r²SCAN+D4 predicts that Sb3AsSe6 (space group P2_1/m) (remark: doubtful: the gap is so narrow that the bands may be crossed or inverted) has a calculated band gap of 0.10 eV.
HSE06 predicts that a (010) film of HfCo6Zn5 (about 12 Å thick ({110} on the underlying cubic axes), with Li for the outermost Zn) has a calculated band gap of 0.00 eV.
r²SCAN+D3(BJ) predicts that a Cs2MoOCl5(100) slab (space group I4mm) (14.3 Å film) has a largest spin moment on one atom of 0.467 μB.
In the lab, Ge0.6Si0.4 (alloy, amorphous) shows an optical gap of 1.53 eV (film, hydrogenated (about 10 at.% H), E04 gap (absorption 10^4 cm-1), photothermal deflection spectroscopy). HSE06 predicts that ordered Ge0.6Si0.4 (space group C2/c) has a calculated widest gap near the Fermi level of 0.998 eV and a calculated gap between filled and empty levels of 0.998 eV.
PBEsol predicts that a Rh8Cu(110) slab (space group I4/mmm) (11.3 Å film) has a density of states within about 0.2 eV of the Fermi level of 1.696 states/eV per atom.
MS-B86bl gives Ag_Ni (site 3 of 5) in HfNi12Al3 (space group P4/mmm) (8.33% Ag) a density of states within about 0.4 eV of the Fermi level of 0.549 states/eV per atom, a spin polarisation near the Fermi level of -27.93 %, a net spin moment of the cell of 1.604 μB and a largest spin moment on one atom of 0.344 μB.
PBEsol gives the (100) surface of UCuBi2 (space group P4/nmm) (4.5 Å film) (remark: not the ground state) a density of states within about 0.2 eV of the Fermi level of 1.764 states/eV per atom, a spin polarisation near the Fermi level of 86.09 % and a largest spin moment on one atom of 2.359 μB.
PBEsol predicts that Au_Zn in zinc blende ZnS (3.7% Au) (remark: doubtful) has a net spin moment of the cell of 0.244 μB and a largest spin moment on one atom of 0.055 μB.